Simulation summary

* Al substituting for Sc at the asymmetric 35.4° grain boundary (1 -4 1)/(-11 -4 5) (Σ27) in L12 Al3Sc, 1.88 antisites per square nanometer, most stable of the structures examined: r²SCAN (remark: not checked against measurements) mean energy change per antisite atom on segregation from a substitutional site in bulk Al3Sc (negative if bound) -1.44 eV